Cu2NiPd4 intermetallic (space group No. 12) was studied in DFT (LDA) (remark: doubtful: it includes the strain energy of another functional's geometry), where its mixing energy relative to Cu2Pd5 and Cu2Ni5 in the C2/m structure equals 21.78 meV atom⁻¹.